Computed values

crystal  space group  method  result
WMgTe3O12  #3  r2SCAN  mh at 7° to the (001) plane normal 2.8 m0; m*h,b 5.5 m0; effective hole mass along a direction 7° from the a axis 6.6 m0
scheelite-type thorium germanate  -  r2SCAN  hole effective mass mh* in the (001) plane 2.8 m0; effective mass of holes in the c direction 4.7 m0
MoRb4F10  #8  r2SCAN  m*h,b 5.9 m0
LiB5O9H2  #14  r2SCAN  m*h,b 7.7 m0; hole effective mass at 2° from the a* axis 20 m0